First-principles data

Crystal; Space group; System; Functional; Result
trigonal Ag2Sn3; P-3m1; -; PBE+D3(BJ); mean atomic volume 25 Å^3/atom
monoclinic Ga2Al3NP4; Cm; under biaxial strain of -1.5% in the (100) plane, other dimensions fixed; GGA-PBEsol; "mean NN distance 2.165 angstrom; shortest N–neighbor distance in the first coordination shell 1.907 angstrom; d_max from N to its first coordination shell 2.026 angstrom"
TiGeS2Se2; -; 2D sheet, at the lattice parameters of SnGeS2Se2; revPBE; work function φ 6.1 eV
tetragonal Fe2Co5Ni; P4/mmm; -; GGA-PBEsol; "lattice constant a 2.444 angstrom; lattice parameter c 14.14 angstrom; density 9.142 g/cc; mean NN distance 2.443 angstrom; shortest Ni–neighbor distance in the first coordination shell 2.444 angstrom; d_max from Ni to its first coordination shell 2.453 angstrom"
orthorhombic ordered Ta0.5Nb0.5P; Pmm2; -; MACE-MPA-0 (machine-learned potential); mean atomic volume 15 Å^3/atom
ordered Zr0.5Ti0.5SnS4; -; 2D sheet, under an in-plane biaxial strain of +2%; optB88-vdW; ionisation energy 7.0 eV
Ba2ZrSnO6; P4/mmm; -; AM05; mean atomic volume 14 Å^3/atom
orthorhombic AlNbO4; Cmmm; (001)-plane biaxial strain: +1%; rSCAN; conduction-band effective mass 0.88 mₑ